DFT results

r²SCAN on r²SCAN+rVV10 geometries gives an Al atom (bonded to 3 Cl, and to 2 N of the surface) of intact adsorbed AlCl3 on (101̄0) surface of AlN with one NH₂ group bound to each outermost aluminum atom and one hydrogen atom to each outermost nitrogen atom (adsorbed at an areal density of 1.08/nm²) a net Bader charge of the aluminum atom in the ground state of 2.42 e, a final-state partial charge on Al from Bader analysis, including the charge of the core hole of 2.61 e and an increase in the adsorbate's Bader electron population with the core hole (an overestimate of the charge transfer) of 0.34.